First-principles data

| formula | symmetry | functional | Hill shear modulus [GPa] | VRH-averaged elastic modulus E [GPa] | C$_{11}$ [GPa] | C$_{12}$ [GPa] | C$_{13}$ [GPa] | C$_{33}$ [GPa] |
|---|---|---|---|---|---|---|---|---|
| SnAl$_{7}$Ba$_{2}$ | P-4m2 | PET-OMat-S (machine-learned potential) | 26.39 | 67.04 | 69.99 | 36.09 | 36.26 | 81.31 |